Y₂CoS in Cmcm, no. 63 by r2SCAN -> plasma frequency 2.42 eV, rms Fermi velocity 4.02 ×10⁵ m/s, resistivity times mean free path 37.1 ×10⁻¹⁶ Ω m², lowest plasma frequency 0.83 eV, highest plasma frequency 3.26 eV, resistivity times mean free path along best axis 21.3 ×10⁻¹⁶ Ω m²
La₂CuSn₆ in Amm2, no. 38 by r2SCAN -> shear modulus 40.9 GPa, Young's modulus 101 GPa, Poisson ratio 0.23, density 7.18 g/cm³, hydrostatic bulk modulus 62.1 GPa, universal anisotropy index 0.15